First-principles data

## monoclinic AlBe4LiN4 (P21/m, monoclinic)
r2SCAN results
volume per atom: 7 Å³/atom